Within r2SCAN, orthorhombic AgNb2O6 (space group No. 23) is found to have a largest atomic moment of 0.44 μB, a magnetisation of 0.00 T and a lead of parallel spins over the best other order of -15 meV per magnetic atom.
Within r2SCAN, tetragonal Gd2Ti2O5Se2 (space group No. 139) is found to have a largest atomic moment of 6.91 μB, a magnetisation of 0.00 T and a lead of parallel spins over the best other order of -3 meV per magnetic atom.
orthorhombic Y3RuO7 (space group No. 20) was studied in r2SCAN, where its largest atomic moment equals 1.56 μB, its magnetisation equals 0.00 T and its lead of parallel spins over the best other order equals -15 meV per magnetic atom.
tetragonal Sc2Fe3Si5 (space group No. 128) was studied in r2SCAN (remark: the magnetic order is undecided), where its largest atomic moment equals 0.43 μB, its magnetisation equals 0.00 T, its size of the spin polarisation at Fermi level equals 0.00 % and its lead of parallel spins over the best other order equals -4 meV per magnetic atom.
Pt7IrO15F (space group Pm) was studied in B3LYP, where its largest atomic moment equals 0.38 μB and its magnetisation equals 0.00 T.
Within r²SCAN+U, La2TiVO6 (space group P21/c) is found to have a largest atomic moment of 2.04 μB, a magnetisation of 0.00 T and a lead of parallel spins over the best other order of -18 meV per magnetic atom.
monoclinic CaCu5V2O12 (space group No. 3) was studied in r2SCAN (remark: the magnetic order is undecided), where its largest atomic moment equals 0.68 μB, its magnetisation equals 0.00 T and its size of the spin polarisation at Fermi level equals 79 %.
Sc5O (space group C2/c) was studied in r2SCAN (remark: the magnetic order is undecided), where its largest atomic moment equals 0.08 μB, its magnetisation equals 0.08 T and its size of the spin polarisation at Fermi level equals 4 %.